Calculated properties

- Cd<sub>4</sub>Hg<sub>2</sub>S<sub>3</sub>Te<sub>3</sub> [P1, #1], V<sub>Cd</sub> (q = 0) (site 1 of 4), 24-atom supercell, elemental reference states: PBEsol (remark: doubtful) E<sub>form</sub> 2.29 eV